{"formula": "Mg2SiO4 (magnesium orthosilicate)", "sg": "No. 227", "case": "neutral Mg-on-Si antisite defect, 56-atom supercell, referenced to the pure elements", "xc": "DFT-LDA", "remark": "doubtful: it includes the strain energy of another functional's geometry", "defect formation enthalpy ΔHf [eV]": 6.5}